DFT-r2SCAN run on SrPd6As4 (P-6m2) finished: magnetic moment per atom = 0.0 Bohr magnetons per atom